Simulation summary

[HSE06] Ta₄PtPdS₄Se₈, 2D form (remark: doubtful: the step to a band edge, which was taken from another method's bands, may not hold here): EA = 5.43 eV
[r²SCAN] AlGa₂N₃ (space group Imm2), (010) face, 14.3-Å-thick slab: EA = 3.65 eV
[PBE+D3(BJ)] GeSiO4 (space group P21/c), (010) surface, 4.3 Å film: EA = 5.64 eV
[r2SCAN+rVV10] rutile-type SiO₂, (100) face, 10.5-Å-thick slab: EA = 3.64 eV [expt.: SiO2 (phase not stated): electron affinity 0.9 eV]